NdIrGe2 (Immm) was studied in r²SCAN, where its Nd 5d electron count per atom (filled states) equals 2.2, its occupied Nd 5d band center relative to the Fermi level equals -2.72 eV, its Ir 5d electron count per atom (filled states) equals 8.0, its occupied Ir 5d band center relative to the Fermi level equals -2.92 eV, its Ge 4s electron count per atom (filled states) equals 1.4 and its occupied Ge 4s band center relative to the Fermi level equals -8.80 eV.
Within r2SCAN+rVV10, RbPuBr5 (C2/c) is found to have a [101] hole mass of 3.4 m0 and a m_h* along b of 7.4 m0.
KNa2HgF8 (P2/m) was studied in r²SCAN, where its d_NN(F–F) equals 1.96 Å, its shortest Hg–F bond length equals 2.08 Å, its shortest Na–F bond length equals 2.28 Å and its shortest K–F bond length equals 2.66 Å.
layered caesium antimony iodide was studied in r2SCAN+rVV10 shifted to the HSE06 gap, where its computed E_onset − E_g equals 0.09 eV, its absorption threshold for vertical transitions at α = 10 μm⁻¹ equals 2.21 eV, its direct-transition absorption coefficient α(589 nm) equals 2.1 per μm and its limiting efficiency of a 0.5-micrometre-thick solar cell based on the direct absorption spectrum equals 22.6 %.